Cu5O8V2 (P2_1/c, #14) | r2SCAN+U | shear modulus: 23 GPa | elastic modulus (E): 60 GPa